First-principles data

r2SCAN gives the (001) surface of Ti2Co7 [Fmmm] (17.4 Å film) (remark: doubtful) a N(E) within ~0.2 eV of EF of 0.928 states/eV per atom, a degree of spin polarisation around EF of -47.25 % and a largest local spin magnetic moment μ_spin of 1.903 Bohr magnetons.